DFT results

According to r²SCAN, Ag3CoCu6Al2 (No. 8) has a total magnetic moment per atom of 0.16 μB/atom.
According to AM05, Sr2NiO3I (No. 129) has a total magnetic moment per atom of 0.13 μB/atom.